DFT results

Q: What does r²SCAN+rVV10 give for wurtzite Al0.83Sc0.17N with La on 4.17% of the cation sites (stress-free, one quasi-random Al38Sc8La2N48 cell, uniform polarization reversal through the layered hexagonal structure)?
A: The cell volume per cation at the saddle point is 21.59 Å^3, the axial ratio c/a of the saddle-point configuration is 1.273 and the calculated E_gap (at the transition state) is 2.44 eV.

Task: estimate the transition-state theory on ωB97M-V//r²SCAN+rVV10 result for MoOF4 adsorbed on a full inhibitor layer of (dimethylamino)trimethylsilane (bound by SiMe3(NMe2) + H* → SiC3H9* + C2H7N; 2.8 per nm²) on a-SiO2 with an OH site density of 4.1 sites/nm² (surface cell area 1.45 nm², p = 10 Pa) (remark: not checked against measurements; one patch of a glass that a learned potential made; the slab has a lower form; with estimated vibrations).
Answer: log10 of the equilibrium fractional coverage by the intact molecule at 400 °C, ignoring reactions -9.1

Task: estimate the RPA@PBEsol//r²SCAN+rVV10 result for HCl adsorbed on 4H-SiC(000-1), with one H on each top C atom (coverage 1.02 per nm², intact) (remark: not checked against measurements).
Answer: binding energy to the surface (negative if bound) -0.10 eV

Task: estimate the r2SCAN result for an O atom (bonded to 1 In and 3 Zn; 2.93 Å from the defect) at interstitial H (charge -1; as H on metal; nearest metals Zn at 1.6 Å, Zn at 1.7 Å, Zn at 2.6 Å, Zn at 2.6 Å and Zn at 2.8 Å) in non-crystalline In-Zn oxide of metal composition In:Zn = 1:3 (remark: such values missed their lab check; a learned potential made the glass; usually not the lowest form at this charge; includes a lasting rearrangement of the glass).
Answer: oxygen-17 quadrupolar coupling C_Q -1.67 MHz and quadrupolar asymmetry 0.35

Q: What does r2SCAN give for the bcc molybdenum Σ17(334)[1-10] symmetrical tilt grain boundary (remark: not checked against measurements)?
A: The W_sep (work of separation) is 4.51 J m-2.

Q: What does DD-r²SCAN give for the Vac_O defect in o-HfO2 (Pca21, No. 29) (4-fold Hf-coordinated O site, mean distance 2.18 Å, total magnetic moment 1 μB for q = -1 and 0 μB for q = -2)?
A: The mass-weighted structural difference ΔQ = (Σ m_i ΔR_i²)^½ between charge states -1 and -2 is 2.53 amu^½ Å and the largest atom displacement on changing charge state, -1/-2 is 0.12 Å.

Task: estimate the HSE06 result for the Au_Si defect in Si (charge +1, spin 1, about Cs symmetry, nucleus: Si with 3 Si at 2.34 to 2.35 Å and 1 Au at 2.44 Å, 2.44 Å from the atom with the most spin) (remark: the ground state is unsure; the isotropic part lacks core polarization).
Answer: Fermi-contact hyperfine coupling a for silicon-29 -43.3 MHz and ²⁹Si dipolar hyperfine coupling T (A∥ = a_iso + 2T) -17.2 MHz

Q: What does ωB97M-V//ωB97X-D3(BJ) give for gaseous WMe5 (name: pentamethyltungsten)?
A: The cation energy change on optimisation from the neutral molecule's geometry is -0.19 eV.